Calculated properties

Within DD-PBE0 on HSE06 geometries, the F_O–V_O pair in alpha-Al2O3 (spin-1/2 center with charge 0 and roughly C1 symmetry) is found to have a total spin population on the Al atoms of 0.69 electrons, a total spin population on the F atoms of 0.09 electrons and a total spin population on the O atoms of 0.22 electrons.